DFT results

Formula	Space group	System	Functional	Result
Ti2SiGe3	C2	+1% uniaxial strain along [001]	r2SCAN	longest Ge bond length in the first coordination shell 2.876 Å; average strain perpendicular to the loading direction -0.231 %
SiGe	Cm	uniaxial strain ε = -2.4% along [010]	PBEsol	longest Ge bond length in the first coordination shell 2.456 Å; average strain perpendicular to the loading direction 0.499 %
C49 hafnium digermanide	-	-	r2SCAN	longest Ge bond length in the first coordination shell 2.864 Å
Li4MgZnSiGeO8	Pm	under 3 GPa	PBEsol	longest Ge bond length in the first coordination shell 1.769 Å; ΔV/V -3.066 %
Si8C7Ge	Pm	+1.2% uniaxial strain along [001]	r2SCAN	longest Ge bond length in the first coordination shell 2.242 Å; average strain perpendicular to the loading direction -0.195 %
nickel digermanide	Cmce	(001) plane strained biaxially by -2%	r2SCAN	longest Ge bond length in the first coordination shell 3.100 Å; strain perpendicular to the (001) plane 1.450 %
HfNbGe4	F222	-	PBE	longest Ge bond length in the first coordination shell 3.424 Å
Pt4Ni4GeSi7	Pm	(001) plane strained biaxially by -3.6%	PBE	longest Ge bond length in the first coordination shell 2.682 Å; strain perpendicular to the (001) plane 3.084 %